{"compound": "ZrSnO3", "space_group": "R-3", "method": "hybrid DFT (HSE06)", "theoretical direct gap Eg^dir [eV]": 4.06}
{"compound": "RbInTe2", "space_group": "I4/mcm, no. 140", "method": "hybrid DFT (HSE06)", "theoretical direct gap Eg^dir [eV]": 2.17}